DFT results

formula	case	theory	remark	segregation energy from substitutional solution in bulk molybdenum (negative when the solute is bound) [eV]
Be-doped Σ5 (310)[001] symmetric tilt grain boundary of bcc Mo	substituting for Mo 2.1 Å from the boundary plane, one solute atom per 0.78 nm²	r²SCAN	this method missed its lab check	-0.14